Computed values

## tetragonal NbMoNi4Al2 (#123), sheared by +4.5% between the [001] and [100] axes
DFT-PBE results
electronic density of states near the Fermi level (within about 0.2 eV): 0.615 states/eV per atom

## epsilon1-Cu3Ge, sheared by +2.4% between the [001] and [100] axes
DFT-PBE results
electronic density of states near the Fermi level (within about 0.2 eV): 0.281 states/eV per atom
E_strain: 1.121 meV per atom
shearing stress: 1.217 GPa

## tetragonal SnZnPF (#123)
DFT-PBE results
electronic density of states near the Fermi level (within about 0.2 eV): 0.378 states/eV per atom
Voigt–Reuss–Hill shear modulus: 18.80 GPa
E_VRH: 49.75 GPa
elastic stiffness coefficient c11: 49.70 GPa
elastic stiffness coefficient c12: 28.53 GPa
elastic stiffness coefficient c13: 38.35 GPa

## Co2Au3In3 (P3m1), -3% uniaxial strain along [0001]
DFT (LDA) results
electronic density of states near the Fermi level (within about 0.2 eV): 0.513 states/eV per atom
spin polarisation in the vicinity of the Fermi level: -25.36 %
largest single-site spin moment (m_max): 1.595 μ_B
uniaxial tensile stress (negative in compression): -1.087 GPa

## rhombohedral ordered Zr0.75Ti0.25N (#166)
DFT (LDA) results
electronic density of states near the Fermi level (within about 0.2 eV): 0.351 states/eV per atom

## LiIrAl2 (Fm-3m)
DFT-PBEsol results
electronic density of states near the Fermi level (within about 0.2 eV): 0.389 states/eV per atom
average vF: 7.793 10⁵ m/s
Voigt–Reuss–Hill shear modulus: 67.36 GPa
E_VRH: 174.9 GPa
elastic stiffness coefficient c11: 186.8 GPa
elastic stiffness coefficient c12: 123.8 GPa

## AuIn2Sn2 (I4mm)
TPSS results
electronic density of states near the Fermi level (within about 0.2 eV): 0.457 states/eV per atom

## monoclinic ordered Sn0.125Ge0.875 (#8), (001) biaxial strain, ε = -2%
DFT-PBEsol results
electronic density of states near the Fermi level (within about 0.2 eV): 0.034 states/eV per atom
E_strain: 8.201 meV per atom
mean biaxial stress (tension positive): -2.665 GPa

## AuInO2 (P3m1)
DFT-PBE results
electronic density of states near the Fermi level (within about 0.2 eV): 0.404 states/eV per atom
average vF: 2.687 10⁵ m/s

## RuWN2 (P4/mmm), on the lattice of ZrWN2
DFT-PBE results
electronic density of states near the Fermi level (within about 0.2 eV): 0.884 states/eV per atom
average vF: 3.302 10⁵ m/s

## tetragonal AuTlTe2 (#119)
r²SCAN+rVV10 results
electronic density of states near the Fermi level (within about 0.2 eV): 0.573 states/eV per atom
average vF: 5.685 10⁵ m/s

## MnFeSb (P-62m), on the lattice of MnFeAs
DFT-PBEsol results
electronic density of states near the Fermi level (within about 0.2 eV): 0.654 states/eV per atom
spin polarisation in the vicinity of the Fermi level: -58.98 %
largest single-site spin moment (m_max): 2.734 μ_B

## orthorhombic Mo2ZrTiN4 (#25), same cell size and shape as Cr2ZrTiN4
DFT-r2SCAN results
electronic density of states near the Fermi level (within about 0.2 eV): 0.528 states/eV per atom

## orthorhombic ordered Ta0.5Nb0.5 (#65)
AM05 results
electronic density of states near the Fermi level (within about 0.2 eV): 1.339 states/eV per atom
average vF: 5.586 10⁵ m/s

## fluorite-type PtSn2
rSCAN results
electronic density of states near the Fermi level (within about 0.2 eV): 0.321 states/eV per atom

## orthorhombic TiMo3N2 (#44)
DFT-r2SCAN results
electronic density of states near the Fermi level (within about 0.2 eV): 0.349 states/eV per atom

## tetragonal LiLaAg2 (#123), uniaxial [110] strain of +1.6%, laterally clamped
DFT-PBEsol results
electronic density of states near the Fermi level (within about 0.2 eV): 0.643 states/eV per atom
average vF: 5.215 10⁵ m/s

## NbTiMoN3 (Amm2), +0.8% biaxial strain in the (001) plane
DFT-PBEsol results
electronic density of states near the Fermi level (within about 0.2 eV): 0.115 states/eV per atom
E_strain: 2.833 meV per atom
mean biaxial stress (tension positive): 6.138 GPa

## hcp Ag (P63/mmc), started as hcp
rSCAN results
electronic density of states near the Fermi level (within about 0.2 eV): 0.266 states/eV per atom
average vF: 14.37 10⁵ m/s

## cuprostibite (Cu2Sb)
DFT-PBE results
electronic density of states near the Fermi level (within about 0.2 eV): 0.317 states/eV per atom

## VOBr, 2D form, uniaxial strain of +4% parallel to the shortest primitive vector
DFT-PBE results
electronic density of states near the Fermi level (within about 0.2 eV): 0.735 states/eV per atom
spin polarisation in the vicinity of the Fermi level: 100 %
largest single-site spin moment (m_max): 1.900 μ_B
E_strain: 9.162 meV per atom
in-plane uniaxial stress (+ tensile, − compressive): 3.484 N/m

## Hf4WC5 (R-3m), +0.5% biaxial strain in the (0001) plane
DFT-PBE results
electronic density of states near the Fermi level (within about 0.2 eV): 0.197 states/eV per atom

## hexagonal ordered NiP0.5As0.5 (#187)
DFT-PBEsol results
electronic density of states near the Fermi level (within about 0.2 eV): 0.492 states/eV per atom

## trigonal CaAl2Si2 (#164)
TPSS results
electronic density of states near the Fermi level (within about 0.2 eV): 0.133 states/eV per atom